At the r2SCAN+rVV10 level, Cl6Fr2RbSc in Fm-3m shows an energy offset between the first and second valence bands of 0.00 eV.
At the r2SCAN+rVV10 level, wurtz-stannite AgCd2GaSe4 shows an energy offset between the first and second valence bands of 0.01 eV.
At the DFT (r2SCAN) level, Mg5ZnN4 in Pmmn shows an energy offset between the first and second valence bands of 0.00 eV.
According to r2SCAN+rVV10, Ag2SeTe3Y2 in Cm has an energy offset between the first and second valence bands of 0.40 eV.
At the DFT (r2SCAN) level, BaLa2ZnS5 in I4/mcm shows an energy offset between the first and second valence bands of 0.00 eV.
According to r2SCAN+rVV10, BiBr6Fr2Li in Fm-3m has an energy offset between the first and second valence bands of 0.15 eV.
At the DFT (r2SCAN) level, O4Rb4Ti in P-1 shows an energy offset between the first and second valence bands of 0.00 eV.
According to r2SCAN+rVV10, C5H3NOS in P21/c has an energy offset between the first and second valence bands of 0.00 eV.
According to r2SCAN+rVV10, C5H10ErNO8 in P21 has an energy offset between the first and second valence bands of 0.00 eV.
At the r2SCAN+rVV10 level, C14H12ClN5 in P-1 shows an energy offset between the first and second valence bands of 0.01 eV.
According to DFT (r2SCAN), AgSiP in R3m has an energy offset between the first and second valence bands of 0.89 eV.
According to r2SCAN+rVV10, CsSrNdBr6 in P-31c has an energy offset between the first and second valence bands of 0.00 eV.
At the DFT (r2SCAN) level, IK2O6Rb3 in C2/m shows an energy offset between the first and second valence bands of 0.00 eV.
At the r2SCAN+rVV10 level, Nb2S9 in P-1 shows an energy offset between the first and second valence bands of 0.17 eV.
According to DFT (r2SCAN), MgPoO3 in Pnma has an energy offset between the first and second valence bands of 0.00 eV.
According to r2SCAN+rVV10, PrIn2Cl5 in Pnma has an energy offset between the first and second valence bands of 0.21 eV.